DFT results

In3AlSbAs3 (Pmm2), at 2 GPa by r2SCAN → calculated minimum direct band gap 0.462 eV
Zn2ScGa3O8 (R-3m, No. 166), lattice parameters set to Zn2AlGa3O8 values by HSE06 → calculated minimum direct band gap 4.890 eV